DFT results

KTl3U2S6 in C2/m by r2SCAN+rVV10 => nearest neighbours (U–S) 2.53 Å, nearest neighbours (Tl–S) 3.05 Å, nearest neighbours (K–S) 3.06 Å
CuAlGe in F-43m by DFT-r2SCAN => nearest neighbours (Cu–Al) 2.49 Å, nearest neighbours (Cu–Ge) 2.49 Å